1. cubic AlF3: DFT-PBEsol lowest optical phonon at the zone centre (negative if imaginary) 214.6 cm⁻¹, mean electronic relative permittivity 1.915, long-wavelength refractive index (mean over directions) 1.384, birefringence (extraordinary less ordinary index) 0.000 [experiment: AlF3 (R-3c): refractive index 1.38 (average index)]
2. GaBP2 (R3m), +1% biaxial strain in the (0001) plane: DFT-PBE lowest optical phonon at the zone centre (negative if imaginary) 129.1 cm⁻¹
3. InBP2 (R3m): PET-OMAD-S (machine-learned potential) lowest optical phonon at the zone centre (negative if imaginary) 99.57 cm⁻¹
4. TaVN2 (Pmm2): PET-OMAD-S (machine-learned potential) lowest optical phonon at the zone centre (negative if imaginary) 231.8 cm⁻¹
5. MgSiN2 (R3m): PET-OMAD-S (machine-learned potential) lowest optical phonon at the zone centre (negative if imaginary) 183.4 cm⁻¹
6. ordered Mg0.375Cd0.625O (P3m1): MACE-MPA-0 (machine-learned potential) lowest optical phonon at the zone centre (negative if imaginary) 25.84 cm⁻¹
7. WZ GaAs, -1.5% uniaxial strain along [11-20]: DFT-r2SCAN lowest optical phonon at the zone centre (negative if imaginary) 59.56 cm⁻¹
8. LiCo2Sn (Fm-3m): BLYP lowest optical phonon at the zone centre (negative if imaginary) 169.1 cm⁻¹
9. RuAl2 (I4/mmm), at 20 GPa: PET-OMat-S (machine-learned potential) lowest optical phonon at the zone centre (negative if imaginary) 294.8 cm⁻¹
10. ordered ZnSe0.5Te0.5 (P3m1): SevenNet-0 (machine-learned potential) lowest optical phonon at the zone centre (negative if imaginary) 44.05 cm⁻¹
11. H2NiO2 (P-3m1), at 2 GPa: rev-vdW-DF2 lowest optical phonon at the zone centre (negative if imaginary) 326.5 cm⁻¹
12. Cd6SeTe5 (Cm): DFT-PBEsol lowest optical phonon at the zone centre (negative if imaginary) 28.07 cm⁻¹
13. SnSi2 (I-4m2): GFN1-xTB (tight binding) lowest optical phonon at the zone centre (negative if imaginary) 37.41 cm⁻¹
14. Li2BaI4 (P-42m): PET-OMAD-S (machine-learned potential) lowest optical phonon at the zone centre (negative if imaginary) 25.35 cm⁻¹
15. zinc-blende HgSe (F-43m), -1.2% biaxial strain in the (111) plane: DFT (LDA) lowest optical phonon at the zone centre (negative if imaginary) 140.3 cm⁻¹
16. Mg6WTeO12 (R-3): DFT-PBEsol lowest optical phonon at the zone centre (negative if imaginary) 110.3 cm⁻¹, mean electronic relative permittivity 3.727, long-wavelength refractive index (mean over directions) 1.931, birefringence (extraordinary less ordinary index) -0.048